Formula	Space group	Case	Theory	Remark	Result
HfN	Fm-3m	Ar trapped at a vacancy of Hf, Ar next to 6 N and 12 Hf	r2SCAN+rVV10 on rescaled r2SCAN geometries	not checked against measurements; the small cell strains the interstitial, raising its energy	ZPE-uncorrected E_bind(Ar_i–vacancy) with attraction taken as positive 8.20 eV; Eb(Ar–vacancy) for interstitial Ar (positive = bound, incl. r²SCAN ZPE) 8.21 eV
MoN	Pnma	Ar trapped at a vacancy of N, Ar coordination: 6 Mo + 8 N	r²SCAN	not checked against measurements; the small cell strains the interstitial, raising its energy	ZPE-uncorrected E_bind(Ar_i–vacancy) with attraction taken as positive 4.08 eV; binding energy Eb between the vacancy and the Ar interstitial (zero-point vibrations included, positive if binding is favourable) 4.08 eV
CTa	Fm-3m	Ar trapped at a vacancy of C, Ar coordination: 6 Ta + 12 C	RPBE on rescaled r2SCAN geometries	not checked against measurements; the small cell strains the interstitial, raising its energy	ZPE-uncorrected E_bind(Ar_i–vacancy) with attraction taken as positive 4.67 eV; Eb(Ar–vacancy) for interstitial Ar (positive = bound, incl. r²SCAN ZPE) 4.68 eV
Ir	Fm-3m	Ar trapped at a vacancy, Ar adjacent to 12 Ir	RPBE on rescaled r2SCAN geometries	not checked against measurements; the small cell strains the interstitial, raising its energy	ZPE-uncorrected E_bind(Ar_i–vacancy) with attraction taken as positive 8.54 eV; Eb(Ar–vacancy) for interstitial Ar (positive = bound, incl. r²SCAN ZPE) 8.58 eV